indium phosphide, pair made of the indium vacancy and a tin atom occupying an indium lattice site, lowest-energy configuration for each charge state by HSE06 -> hydrostatic strain-induced shift in formation energy for charge state q = -2 at ΔV/V = -1.5%, with EF at the valence band maximum -153 meV, hydrostatic strain-induced shift in formation energy for charge state q = -2 at ΔV/V = +1.5%, with EF at the valence band maximum 125 meV, change in defect formation energy at -2% biaxial strain in the (001) plane, most favorable orientation, charge state -2, Fermi level at the VBM -368 meV, change in defect formation energy at +2% biaxial strain in the (001) plane, most favorable orientation, charge state -2, Fermi level at the VBM -138 meV, ΔE_form (-1% strain, uniaxial stress ∥ [110], q = -2, EF at VBM, most stable orientation) -152 meV, ΔE_form (+1% strain, uniaxial stress ∥ [110], q = -2, EF at VBM, most stable orientation) -34 meV
corundum (alumina), pair made of a zinc atom occupying an aluminum lattice site and a calcium atom occupying an aluminum lattice site, lowest-energy configuration for each charge state by HSE06 (remark: the supercell may bias an open shell's anisotropy; not checked against measurements) -> hydrostatic strain-induced shift in formation energy for charge state q = -1 at ΔV/V = -1.5%, with EF at the valence band maximum 422 meV, hydrostatic strain-induced shift in formation energy for charge state q = -1 at ΔV/V = +1.5%, with EF at the valence band maximum -417 meV, formation energy at -2% (001) biaxial strain relative to the unstrained crystal, charge state -1, Fermi level at the valence band maximum 945 meV, formation energy at +2% (001) biaxial strain relative to the unstrained crystal, charge state -1, Fermi level at the valence band maximum -1153 meV, ΔE_form (-1% strain, uniaxial stress ∥ [100], q = -1, EF at VBM, most stable orientation) 126 meV, ΔE_form (+1% strain, uniaxial stress ∥ [100], q = -1, EF at VBM, most stable orientation) -258 meV
monoclinic HfO2 (P21/c), Lu on Hf's site next to S on O's site, in its lowest form at each charge by HSE06 (remark: not checked against measurements) -> hydrostatic strain-induced shift in formation energy for charge state q = -1 at ΔV/V = -1.5%, with EF at the valence band maximum 160 meV, hydrostatic strain-induced shift in formation energy for charge state q = -1 at ΔV/V = +1.5%, with EF at the valence band maximum -166 meV, formation energy at -2% (001) biaxial strain relative to the unstrained crystal, charge state -1, Fermi level at the valence band maximum 889 meV, formation energy at +2% (001) biaxial strain relative to the unstrained crystal, charge state -1, Fermi level at the valence band maximum -767 meV, ΔE^f (q = -1, EF = Ev, σ ∥ [100], ε = -1%) 68 meV, ΔE^f (q = -1, EF = Ev, σ ∥ [100], ε = +1%) -77 meV
gallium nitride, pair made of a zinc atom occupying a gallium lattice site and a lithium atom occupying a gallium lattice site, lowest-energy configuration for each charge state by HSE06 (remark: not checked against measurements) -> hydrostatic strain-induced shift in formation energy for charge state q = -1 at ΔV/V = -1.5%, with EF at the valence band maximum 90 meV, hydrostatic strain-induced shift in formation energy for charge state q = -1 at ΔV/V = +1.5%, with EF at the valence band maximum -101 meV, formation energy at -2% (001) biaxial strain relative to the unstrained crystal, charge state -1, Fermi level at the valence band maximum 123 meV, formation energy at +2% (001) biaxial strain relative to the unstrained crystal, charge state -1, Fermi level at the valence band maximum -374 meV, ΔE_form (-1% strain, uniaxial stress ∥ [100], q = -1, EF at VBM, most stable orientation) -24 meV, ΔE_form (+1% strain, uniaxial stress ∥ [100], q = -1, EF at VBM, most stable orientation) -90 meV